HSE06-D3(BJ)//r2SCAN+rVV10 gives the reaction [C2H2O2]H* + RuO4 → [C2H2O2]ORuO2(OH)* at a full inhibitor layer of acetic acid (bound by AcOH + OH* → C2H3O2* + H2O; 0.7 per nm²) on SiOCH, modeled as methylated amorphous SiO2 with 2.8 Si-CH3 and 1.4 OH per nm² (1.45 nm² cell) (remark: not checked against measurements; its electronic state is in doubt; one patch of a glass that a learned potential made; the slab may have a lower form) a transition-state energy relative to the separated reactants of 0.75 eV and an activation barrier relative to the adsorbed state of 1.42 eV.